Computed values

| Formula | Space group | Case | Theory | Remark | Result |
|---|---|---|---|---|---|
| CuAl3(111) | #221 | 4.5 Å thin film | GGA-PBE | - | electronic density of states near the Fermi level (within about 0.2 eV) 0.682 states/eV per atom |
| FeCo5 | #187 | - | r²SCAN | - | electronic density of states near the Fermi level (within about 0.4 eV) 0.845 states/eV per atom; degree of spin polarisation around E_F -70.76 %; highest spin magnetic moment among all atomic sites 2.695 μB |
| SnPt2S3Se3 | - | neutral V_S center (site 3 of 3) in a sheet, 27-atom supercell, referenced to the pure elements | PET-MAD-S 1.6 (machine-learned potential) | - | formation enthalpy 1.9 eV |
| SnSi2 | P-3m1 | B substituting for Si (next to 1 Si and 3 Sn), 1 in 16 | PET-MAD-S 1.6 (machine-learned potential) | - | substitution energy 0.4 eV |
| NaAgClBr | R3m | (11-20) surface, 4.1 Å film | PET-OMat-S (machine-learned potential) | - | surface energy σ 0.1 J/m^2 |
| AlGa2B3N6(010) | #8 | 12.9 Å thin film | GGA-PBEsol | doubtful: the cells may differ in a second way, such as a distortion that only some of them made, so their differences needn't come from the stated change | ionization potential 4.9 eV |
| Al3In2BN6 | P1 | - | revPBE+D3(BJ) | - | theoretical band gap E_g 2.3 eV |
| ScBiO3 | #161 | La_Sc center, 1 of 6 replaced | PET-OMat-S (machine-learned potential) | - | substitution energy 1.0 eV |
| Ta2Si | #140 | neutral V_Ta center, supercell of 24 atoms, under silicon-rich conditions | GGA-PBE | doubtful: it includes the strain energy of another functional's geometry | formation enthalpy 2.0 eV |
| Hf2Ta2NbC5 | #8 | Pb_Ta center (site 2 of 2), 1 of 6 replaced | r²SCAN | - | a-axis lattice constant 5.614 angstrom; cell length b 3.242 angstrom; c 13.29 angstrom; average nearest-neighbor distance at the 6-coordinate dopant site 2.386 angstrom; relative change in volume per atom 2.797 % |
| TiTaC | - | (11-20) film, about 9 Å thick | GGA-PBEsol | - | electronic density of states near the Fermi level (within about 0.2 eV) 0.773 states/eV per atom |
| H2CdO2 | - | P substituting for O in a sheet, 25% P | LDA | doubtful | vacuum work function 2.8 eV |
| WVS4 | - | two-dimensional structure | GGA-PBE | - | vacuum work function 5.8 eV |
| BeZnSTe(010) | #8 | 5.8 Å thin film | GGA-PBEsol | - | theoretical direct band gap 1.733 eV |
| Ta2VC3 | Immm | (010) surface, 10.9 Å film | GGA-PBEsol | - | electronic density of states near the Fermi level (within about 0.2 eV) 0.448 states/eV per atom |
| Mg5CdO6 | C2/m | (100) surface, 4.6 Å film | GGA-PBE | doubtful: the gap is so narrow that the bands may be crossed or inverted | theoretical direct band gap 0.017 eV |